Computed values

At the PET-MAD-S 1.6 (machine-learned potential) level, Ag<sub>3</sub>AuIn<sub>8</sub> (I4<sub>1</sub>22) shows an aggregate shear-wave velocity V<sub>S</sub> of 1.218 km/s and an elastic-constant Debye temperature T<sub>D</sub> of 145.2 K.
At the r2SCAN level, As<sub>2</sub>Mo (Cmc2<sub>1</sub>) (at 3 GPa) shows an a-axis lattice constant of 3.253 angstrom, a b lattice parameter of 11.71 angstrom, a lattice constant c of 5.286 angstrom, a ρ<sub>calc</sub> of 8.110 g/cm3, a mean nearest-neighbour distance of 2.452 angstrom and a shortest bond length from As to its first coordination sphere of 2.391 angstrom.
At the r2SCAN level, Ag<sub>2</sub>CoS<sub>4</sub>Sn (I-4) shows a mean atomic volume of 22.5 Å^3/atom.
According to PBEsol, MgHg3STe3 (Pmm2) has a formation enthalpy of -0.36 eV per atom.
At the PBEsol level, AlLa<sub>2</sub>LuO<sub>6</sub> (Pm) (-1% uniaxial strain along [001]) shows an a-axis lattice constant of 5.864 angstrom, a b lattice parameter of 3.851 angstrom, a lattice constant c of 7.640 angstrom, a ρ<sub>calc</sub> of 5.911 g/cm3, a mean nearest-neighbour distance of 2.019 angstrom and a shortest bond length from O to its first coordination sphere of 1.769 angstrom.
At the r2SCAN level, Cu<sub>4</sub>HgSe<sub>6</sub>Sn<sub>2</sub>Te<sub>2</sub>Zn (Cm) (+3% uniaxial strain along [010]) shows a mean atomic volume of 25.5 Å^3/atom.
According to PET-OMAD-S (machine-learned potential), Hg<sub>3</sub>SSe<sub>2</sub>TeZn (Amm2) (remark: without LO-TO splitting) has a maximum zone-center phonon frequency (no LO-TO splitting) of 232 cm⁻¹.
At the EAM (force field) level, FePtNi4 (C2/m) shows a Voigt–Reuss–Hill shear modulus of 66.98 GPa, a VRH Young's modulus of 179.6 GPa, a ν<sub>VRH</sub> of 0.341, a polycrystalline P-wave velocity of 4.824 km/s, an aggregate shear-wave velocity V<sub>S</sub> of 2.372 km/s and an elastic-constant Debye temperature T<sub>D</sub> of 353.5 K.
According to vdW-DF, Mo<sub>4</sub>Ti<sub>3</sub> (I4/mmm) has a density of states within about 0.2 eV of the Fermi energy of 1.394 states/eV per atom.
At the LDA level, Co<sub>2</sub>GePtSi<sub>2</sub> (P4/mmm) (remark: doubtful: it includes the strain energy of another functional's geometry) shows a formation enthalpy of -0.29 eV per atom.
According to MACE-MPA-0 (machine-learned potential), CuMnRbTe<sub>2</sub> (I-4m2) has a B<sub>0</sub> of 22 GPa.
At the r2SCAN level, CuF<sub>2</sub>KPb<sub>2</sub>S<sub>2</sub> (P-4m2) shows a ρ<sub>calc</sub> of 6.377 g/cm3, a mean nearest-neighbour distance of 2.657 angstrom, an a-axis lattice constant of 4.183 angstrom, a lattice constant c of 9.215 angstrom and a mean K-site bond distance (CN = 8) of 2.866 angstrom.
According to PBEsol, HfInN<sub>4</sub>Ti<sub>2</sub> (P2/m) (+2.25% shear strain between [001] and [010]) has a density of states within about 0.2 eV of the Fermi energy of 0.464 states/eV per atom, a strain energy of 2.469 meV/atom and a shear stress of 3.277 GPa.
At the LDA level, Mg3Sn4GeO8 (Pm) (remark: doubtful) shows a reciprocal of the direction-averaged inverse hole effective mass of 1.424 m_e.
At the r2SCAN level, CdMgSTe (I-4m2) shows a mean atomic volume of 23.4 Å^3/atom.
At the HSE06+D3 level, C<sub>28</sub>H<sub>16</sub>N<sub>2</sub> (C2/c) (at 3 GPa) shows a computed smallest direct gap of 2.131 eV.
In the lab, SZn (wurtzite, P63mc) at ambient pressure shows a density of 4.1 g/cm³ (300 K). At the HSE06 level, SZn (P6<sub>3</sub>mc) (at 5 GPa) shows an a-axis lattice constant of 3.758 angstrom, a lattice constant c of 42.99 angstrom, a ρ<sub>calc</sub> of 4.309 g/cm3, a mean nearest-neighbour distance of 2.301 angstrom, a shortest bond length from Zn to its first coordination sphere of 2.301 angstrom and a maximum first-shell Zn–neighbour separation r<sub>max</sub> of 2.307 angstrom.
According to PBEsol+DMFT, Te<sub>2</sub>V (P-3m1) has a largest persistent d-electron local moment in the paramagnet of 1.126 μB, a max. d-shell μ<sub>inst</sub> of 2.175 μB and a m*/m<sub>band</sub> of 2.104.
At the HSE06 level, CuOPTh (P4/nmm) (+2% biaxial strain in the (110) plane, other dimensions held) shows a computed energy gap of 0.00 eV.
At the HSE06+BSE level, Cl<sub>6</sub>TiZn (Fm-3m) shows an E<sub>b</sub> (lowest direct exciton) of 1.119 eV.
At the TM level, N<sub>2</sub>OTi<sub>2</sub> (P-3m1) shows a reciprocal of the direction-averaged inverse hole effective mass of 0.253 m_e.
According to HSE06, CoAuCu2In8 (I4/mmm) has a computed energy gap of 0.00 eV.
At the MACE-MPA-0 (machine-learned potential) level, AlLaNi (C2/m) shows a B<sub>0</sub> of 57 GPa.
At the r2SCAN level, AgPtRu<sub>6</sub> (P2/m) shows an elastic-constant Debye temperature T<sub>D</sub> of 450.4 K.